Calculations on Ta2W3 (R-3m) with PET-OMat-S (machine-learned potential) yield a volume per atom of 16.9 Å^3/atom.